First-principles data

Task: estimate the vdW-DF-cx result for Rb2Na2Cd2TeSe3 (Pm).
Answer: energy of mixing ΔE_mix (reference states: RbNaCdTe2 and RbNaCdSe2, both in space group P2/m) 5.166 meV/atom